BaSrAuBi (space group F-43m, #216) / GGA-PBEsol / elastic tensor component C44: 14.65 GPa / Hill-averaged Poisson ratio: 0.292 / polycrystalline longitudinal sound velocity: 2.767 km/s / vt (polycrystal): 1.499 km/s / θD from elastic constants: 156.3 K